| Crystal | System | Functional | Remark | Ru 3d5/2 relative binding energy (substrate line set to zero) [eV] | Ru 3d5/2 initial-state shift vs. the substrate line [eV] | Ru 3d5/2 core-level shift from the substrate line (final-state part only) [eV] |
|---|---|---|---|---|---|---|
| bare RuAl(110) surface | surface Ru atom (bonded to H, 6 Al and 4 Ru; level with the adsorbate-free surface's top heavy atom; one of 3 alike) beside reacted SiH3(NEt2) (split into C4H11NSi (on Al and Ru) and 2 × H (on Ru)), at a coverage of 1.00/nm² | r2SCAN ΔSCF on r2SCAN+rVV10 geometries | its lab check passed, but had no case like this; other products may be lower | -0.02 | 0.11 | -0.13 |